| Formula | Case | Method | Q_Al (Bader, single atom at r = 3.3 Å from the defect centre) [e] | Q_O (Bader, single atom at r = 3.4 Å from the defect centre) [e] | Q_O (Bader, single atom at r = 3.8 Å from the defect centre) [e] |
|---|---|---|---|---|---|
| α-Al₂O₃ | defect pair of an O self-interstitial and an O self-interstitial, defect charge of -2 | r2SCAN meta-GGA | 2.51 | -1.64 | -1.66 |